[r2SCAN on r2SCAN+rVV10 geometries] unsupported (110) nanosheet comprising 7 cationic layers of m-ZrO2 (P21/c), before adsorption (remark: not checked against measurements): surface energy per unit area (mean of both faces) = 1.66 J/m², E − E(bulk monoclinic P21/c) = 570.7 meV per cation, magnitude of the vacuum potential step across the slab = 0.07 eV